{"compound": "Sc2Ni2Pb", "space_group": "Immm", "method": "r²SCAN+rVV10", "electronic density of states near the Fermi level (within about 0.2 eV) [states/eV per atom]": 0.534}
{"compound": "ZrTa7", "space_group": "P4/mmm", "method": "r²SCAN+rVV10", "electronic density of states near the Fermi level (within about 0.2 eV) [states/eV per atom]": 1.409}
{"compound": "RhPt2Zn", "space_group": "Cmmm", "system": "biaxial ε_∥ = -4.5%, (001) plane", "method": "PBEsol", "remark": "doubtful", "electronic density of states near the Fermi level (within about 0.2 eV) [states/eV per atom]": 0.770}
{"compound": "AgLa2Y", "space_group": "I-4m2", "system": "using the MgLa2Y cell parameters", "method": "PBEsol", "remark": "doubtful: the average over energy may be far from the value at the Fermi level itself, and can even change the other way", "electronic density of states near the Fermi level (within about 0.2 eV) [states/eV per atom]": 1.653}
{"compound": "MgNiTh2N4", "space_group": "Pmm2", "method": "mTASK", "electronic density of states near the Fermi level (within about 0.2 eV) [states/eV per atom]": 0.161}
{"compound": "SnGe2", "space_group": "Pnnm", "method": "HSE06", "electronic density of states near the Fermi level (within about 0.2 eV) [states/eV per atom]": 0.304}
{"compound": "AgFeSb", "space_group": "P4/nmm", "method": "PBEsol", "electronic density of states near the Fermi level (within about 0.2 eV) [states/eV per atom]": 0.580, "spin polarisation in the vicinity of the Fermi level [%]": -30.30, "G_H [GPa]": 28.56, "E_VRH [GPa]": 78.20, "C11 [GPa]": 141.0, "C12 [GPa]": 87.22}
{"compound": "TiNbWRu", "space_group": "Pmmm", "method": "rev-vdW-DF2", "electronic density of states near the Fermi level (within about 0.2 eV) [states/eV per atom]": 0.594, "average v_F [10⁵ m/s]": 4.750}
{"compound": "SrIrRhSe6", "space_group": "P312", "method": "r2SCAN", "electronic density of states near the Fermi level (within about 0.2 eV) [states/eV per atom]": 0.398, "G_H [GPa]": 21.90, "E_VRH [GPa]": 59.59, "C11 [GPa]": 123.0, "C12 [GPa]": 73.82, "C13 [GPa]": 53.41}
{"compound": "MgYPdRh", "space_group": "F-43m", "system": "using the MgYPdAg cell parameters", "method": "PBEsol", "electronic density of states near the Fermi level (within about 0.2 eV) [states/eV per atom]": 0.492, "average v_F [10⁵ m/s]": 4.663, "direction-averaged Drude plasma frequency [eV]": 4.407, "direction-averaged ρλ [10⁻¹⁶ Ω m²]": 13.19}
{"compound": "Mg2CuSn", "space_group": "P4/mmm", "method": "LDA", "remark": "doubtful", "electronic density of states near the Fermi level (within about 0.2 eV) [states/eV per atom]": 0.331, "average v_F [10⁵ m/s]": 10.14}
{"compound": "SrHg2Ga2", "space_group": "I4/mmm", "method": "PBEsol", "electronic density of states near the Fermi level (within about 0.2 eV) [states/eV per atom]": 0.372}